Simulation summary

Formula  Space group  Theory  Remark  Result
MnTaNb2S6  Cmcm  r2SCAN+rVV10  -  largest atomic magnetic moment 4.03 Bohr magnetons; volume magnetization μ_0M 0.00 T; magnitude of the spin polarisation P at the Fermi energy 0.00 %; energy by which FM order is favored over the best competing order -30 meV per magnetic atom
MoCu₂O₆  P4₂/mnm  DFT (r2SCAN)  -  largest atomic magnetic moment 0.93 Bohr magnetons; volume magnetization μ_0M 0.00 T; energy by which FM order is favored over the best competing order -107 meV per magnetic atom
Ti₂MnN₂  P4/nmm  DFT (r2SCAN)  -  largest atomic magnetic moment 2.67 Bohr magnetons; volume magnetization μ_0M 0.00 T; magnitude of the spin polarisation P at the Fermi energy 0.00 %; energy by which FM order is favored over the best competing order -128 meV per magnetic atom
Be₃Ni₈Mn₂Th₄Si₃As₄N₄  I4/mmm  DFT (r2SCAN)  -  largest atomic magnetic moment 3.81 Bohr magnetons; volume magnetization μ_0M 0.00 T; magnitude of the spin polarisation P at the Fermi energy 0.00 %; energy by which FM order is favored over the best competing order -514 meV per magnetic atom
Cu₃SrO₃  P6₁22  DFT (r2SCAN)  -  largest atomic magnetic moment 0.26 Bohr magnetons; volume magnetization μ_0M 0.11 T; magnitude of the spin polarisation P at the Fermi energy 90 %; energy by which FM order is favored over the best competing order 8 meV per magnetic atom
Bi₄CoLa₂  P4̄m2  DFT (r2SCAN)  -  largest atomic magnetic moment 1.84 Bohr magnetons; volume magnetization μ_0M 0.00 T; magnitude of the spin polarisation P at the Fermi energy 0.00 %; energy by which FM order is favored over the best competing order -26 meV per magnetic atom
AlVBO5  P21/c  r2SCAN+U  -  largest atomic magnetic moment 0.74 Bohr magnetons; volume magnetization μ_0M 0.14 T; energy by which FM order is favored over the best competing order 2 meV per magnetic atom
Mo₂SnO₆  P2₁/c  r2SCAN+U+rVV10  the magnetic order is undecided  largest atomic magnetic moment 1.25 Bohr magnetons; volume magnetization μ_0M 0.44 T; magnitude of the spin polarisation P at the Fermi energy 100 %; energy by which FM order is favored over the best competing order 0.0 meV per magnetic atom
TiGa₂O₂  P2₁2₁2  DFT (r2SCAN)  the magnetic order is undecided  largest atomic magnetic moment 0.37 Bohr magnetons; volume magnetization μ_0M 0.05 T; magnitude of the spin polarisation P at the Fermi energy 57 %; energy by which FM order is favored over the best competing order 2 meV per magnetic atom
Ge₂IrO₆  P2₁/c  DFT (r2SCAN)  -  largest atomic magnetic moment 0.32 Bohr magnetons; volume magnetization μ_0M 0.00 T; energy by which FM order is favored over the best competing order -22 meV per magnetic atom
Mn₆Mg₇Li₃₁N₂₆  P1  r2SCANh  the magnetic order is undecided  largest atomic magnetic moment 1.58 Bohr magnetons; volume magnetization μ_0M 0.15 T; energy by which FM order is favored over the best competing order 1 meV per magnetic atom
ScFeZn₂O₅  Pm  r2SCAN+U  -  largest atomic magnetic moment 3.81 Bohr magnetons; volume magnetization μ_0M 0.00 T; energy by which FM order is favored over the best competing order -135 meV per magnetic atom
VGa₃O₆  Pna2₁  r2SCAN+U  -  largest atomic magnetic moment 1.46 Bohr magnetons; volume magnetization μ_0M 0.00 T; energy by which FM order is favored over the best competing order -61 meV per magnetic atom
ZrVO3  R-3  r2SCAN+U  -  largest atomic magnetic moment 2.20 Bohr magnetons; volume magnetization μ_0M 0.00 T; energy by which FM order is favored over the best competing order -114 meV per magnetic atom
Fe₂FrCl₇  R3̄m  r2SCAN+U  the magnetic order is undecided  largest atomic magnetic moment 4.03 Bohr magnetons; volume magnetization μ_0M 0.00 T; energy by which FM order is favored over the best competing order 0.0 meV per magnetic atom
iron mononitride  P4₂/mmc  DFT (r2SCAN)  -  largest atomic magnetic moment 2.64 Bohr magnetons; volume magnetization μ_0M 0.00 T; magnitude of the spin polarisation P at the Fermi energy 0.00 %; energy by which FM order is favored over the best competing order -18 meV per magnetic atom
ZnHfSr₂  P4/nmm  DFT (r2SCAN)  -  largest atomic magnetic moment 0.02 Bohr magnetons; volume magnetization μ_0M 0.01 T; magnitude of the spin polarisation P at the Fermi energy 14 %
La2TiAu4O2  Cmce  DFT (r2SCAN)  -  largest atomic magnetic moment 1.01 Bohr magnetons; volume magnetization μ_0M 0.00 T; magnitude of the spin polarisation P at the Fermi energy 0.00 %; energy by which FM order is favored over the best competing order -28 meV per magnetic atom
V₂MgCaO₄  R3̄m  r2SCAN+U  -  largest atomic magnetic moment 2.18 Bohr magnetons; volume magnetization μ_0M 0.00 T; energy by which FM order is favored over the best competing order -181 meV per magnetic atom
WSnCoO₆  P3̄1c  r2SCAN+U+rVV10  -  largest atomic magnetic moment 2.66 Bohr magnetons; volume magnetization μ_0M 0.00 T; energy by which FM order is favored over the best competing order -3 meV per magnetic atom
MoNbTi₂  F4̄3m  DFT (r2SCAN)  -  largest atomic magnetic moment 1.01 Bohr magnetons; volume magnetization μ_0M 0.39 T; magnitude of the spin polarisation P at the Fermi energy 31 %; energy by which FM order is favored over the best competing order 47.7 meV per magnetic atom
NiCuKF₆  F4̄3m  hybrid DFT (HSE06)  -  largest atomic magnetic moment 1.69 Bohr magnetons; volume magnetization μ_0M 0.00 T
Co₂Te₃  C2/m  r2SCAN+rVV10  -  largest atomic magnetic moment 1.60 Bohr magnetons; volume magnetization μ_0M 0.00 T; magnitude of the spin polarisation P at the Fermi energy 0.00 %; energy by which FM order is favored over the best competing order -19 meV per magnetic atom
Ti3Ru2Ir3Si2O20  Cmm2  r2SCAN+U  the magnetic order is undecided  largest atomic magnetic moment 0.89 Bohr magnetons; volume magnetization μ_0M 0.06 T; magnitude of the spin polarisation P at the Fermi energy 24 %; energy by which FM order is favored over the best competing order -5 meV per magnetic atom
TlCuFe2Se2S2  P2  DFT (r2SCAN)  -  largest atomic magnetic moment 3.34 Bohr magnetons; volume magnetization μ_0M 0.00 T; energy by which FM order is favored over the best competing order -435 meV per magnetic atom
AlFeSi  P4mm  DFT (r2SCAN)  -  largest atomic magnetic moment 0.83 Bohr magnetons; volume magnetization μ_0M 0.00 T; magnitude of the spin polarisation P at the Fermi energy 0.00 %; energy by which FM order is favored over the best competing order -7 meV per magnetic atom
Fe₂TaAs₃  Pmc2₁  r2SCAN+rVV10  -  largest atomic magnetic moment 2.47 Bohr magnetons; volume magnetization μ_0M 0.00 T; magnitude of the spin polarisation P at the Fermi energy 0.00 %; energy by which FM order is favored over the best competing order -107.8 meV per magnetic atom
W₂Fe₄MgBa₅KRbO₁₉  P6₃mc  DFT (r2SCAN)  -  largest atomic magnetic moment 3.74 Bohr magnetons; energy by which FM order is favored over the best competing order -402 meV per magnetic atom
Sc₂CuO₄  I4₁/amd  DFT (r2SCAN)  the magnetic order is undecided  largest atomic magnetic moment 0.70 Bohr magnetons; volume magnetization μ_0M 0.00 T; energy by which FM order is favored over the best competing order 0.0 meV per magnetic atom
Y2Mn3Si  R-3m  DFT (r2SCAN)  -  largest atomic magnetic moment 3.76 Bohr magnetons; volume magnetization μ_0M 0.00 T; magnitude of the spin polarisation P at the Fermi energy 0.00 %; energy by which FM order is favored over the best competing order -99 meV per magnetic atom
CrNa₄F₆  P4/mmm  r2SCAN+U  -  largest atomic magnetic moment 2.82 Bohr magnetons; volume magnetization μ_0M 0.00 T; energy by which FM order is favored over the best competing order -45 meV per magnetic atom
Y6B  Pmma  DFT (r2SCAN)  the magnetic order is undecided  largest atomic magnetic moment 0.46 Bohr magnetons; volume magnetization μ_0M 0.21 T; magnitude of the spin polarisation P at the Fermi energy 4 %; energy by which FM order is favored over the best competing order 0.0 meV per magnetic atom